Calculated properties

| formula | symmetry | case | functional | remark | result |
|---|---|---|---|---|---|
| gamma-H4NBr | P4/nmm | 2D form, number of layers: 1 | r²SCAN+D3(BJ) | - | energy of cleavage 0.36 J/m^2 |
| MgZr6Bi2 | P-62m | (10-10) surface, 6.7 Å film | r2SCAN | - | average distance from each atom to its closest neighbor 2.883 Å; film thickness t from the outermost nuclear positions 4.724 Å; shortest interatomic distance d_min 2.741 Å |
| PdPS | P213 | - | PBEsol | without LO-TO splitting | highest phonon wavenumber at q = 0 (without LO–TO splitting) 422 cm^-1 |
| intermetallic FeCoPtNi | I-4m2 | neutral Co vacancy, 32-atom simulation cell, with respect to the elemental phases | PBEsol | - | formation enthalpy 1.60 eV |